Computed values

At the r2SCAN level, Co<sub>2</sub>ZrIn intermetallic (space group Fm-3m) shows a largest local spin moment inside an integration sphere of 1.46 μ_B.
According to r2SCAN, Heusler Ir2MnAl (space group Fm-3m) has a largest local spin moment inside an integration sphere of 3.77 μ_B.
According to r2SCAN, gadolinium indium sulfide (Gd<sub>3</sub>InS<sub>6</sub>) (space group Pnnm) has a largest local spin moment inside an integration sphere of 6.99 μ_B and a ΔE (lowest non-altermagnetic order minus lowest altermagnetic order) of -0.5 meV per magnetic atom.
According to r²SCAN+rVV10, magnesium mercury neptunium iodide (MgHgNpI<sub>6</sub>) (space group P312) has a largest local spin moment inside an integration sphere of 3.24 μ_B.
According to r2SCAN, Cr<sub>4</sub>Rh<sub>5</sub>Ir<sub>4</sub> intermetallic (space group I4/m) has a largest local spin moment inside an integration sphere of 2.65 μ_B and a ΔE (lowest non-altermagnetic order minus lowest altermagnetic order) of -149 meV per magnetic atom.
At the r2SCAN level, spinel CoRh<sub>2</sub>S<sub>4</sub> shows a largest local spin moment inside an integration sphere of 2.11 μ_B.
According to r²SCAN+U, lanthanum cobalt oxide (La<sub>2</sub>Co<sub>2</sub>O<sub>7</sub>) (space group I-4) has a largest local spin moment inside an integration sphere of 2.37 μ_B and a ΔE (lowest non-altermagnetic order minus lowest altermagnetic order) of -5.5 meV per magnetic atom.
According to r2SCAN, TlMnIO6 (space group P312) has a largest local spin moment inside an integration sphere of 2.48 μ_B.
At the r2SCAN level, MnRu5Al6 (space group Immm) shows a largest local spin moment inside an integration sphere of 3.58 μ_B.
At the r2SCAN level, Eu<sub>2</sub>Au<sub>2</sub>Sn<sub>5</sub> intermetallic (space group P2<sub>1</sub>/m) shows a largest local spin moment inside an integration sphere of 6.86 μ_B.
At the r2SCAN level, lanthanum copper fluoride (LaCuF<sub>6</sub>) (space group R-3m) shows a largest local spin moment inside an integration sphere of 1.21 μ_B.
According to r2SCAN, lanthanum americium nitride (La<sub>4</sub>AmN<sub>5</sub>) (space group I4) has a largest local spin moment inside an integration sphere of 5.28 μ_B.
According to r2SCAN, V2AuAl (space group I4/mmm) has a largest local spin moment inside an integration sphere of 1.57 μ_B.
According to r2SCAN, V<sub>3</sub>Cr<sub>2</sub>Al intermetallic (space group P4/mmm) has a largest local spin moment inside an integration sphere of 1.55 μ_B.
According to r2SCAN, Nb<sub>2</sub>Co<sub>2</sub>Zn intermetallic (space group P4/mbm) has a largest local spin moment inside an integration sphere of 0.86 μ_B, a mean spin-splitting energy over the uppermost 1 eV of the occupied bands of 0.056 eV, an avg. spin splitting (CBM to CBM + 1 eV) of 0.089 eV and a maximum spin polarisation of the current of 12 %.
At the r²SCAN+rVV10 level, LiIrCl6 (space group C2) shows a largest local spin moment inside an integration sphere of 0.80 μ_B.